DFT results

Within GGA-PBEsol, InK2CsBr4 [I4/mmm, no. 139] is found to have a m_e* of 0.47 m_e.
Ca2Y3LuO8 [Cm] was studied in r²SCAN, where its m_e* equals 0.79 m_e.
Ba5Se4Te [Immm] was studied in r2SCAN+D3(BJ)-ATM (remark: doubtful), where its m_e* equals 0.42 m_e.
AlZnPS [R3m, no. 160] was studied in mTASK, where its m_e* equals 0.37 m_e.
Y2GeCl2 [R-3m] was studied in HSE12s, where its m_e* equals 0.34 m_e.
Within HSE, MgSrSe2 [R-3m, no. 166] (remark: doubtful) is found to have a m_e* of 0.19 m_e.
Within TASK, a sheet of SnTeS4 [Pmn21] (1 layer) (remark: doubtful) is found to have a m_e* of 0.48 m_e.
Within r2SCAN+SOC, KRbReBr6 [F-43m] (remark: not the ground state) is found to have a m_e* of 1.50 m_e.
CsRbH2Br4 [I422] was studied in vdW-DF-cx, where its m_e* equals 0.35 m_e.
Within GGA-PBEsol, Sn2Sc3LaSr2O12 [R3, no. 146] is found to have a m_e* of 0.70 m_e.
Within r2SCAN+D3(BJ), Mo2WS3Te3 [Cm, no. 8] (remark: doubtful) is found to have a m_e* of 0.55 m_e.
LaOAt [P4/nmm, no. 129] was studied in LAK, where its m_e* equals 0.83 m_e.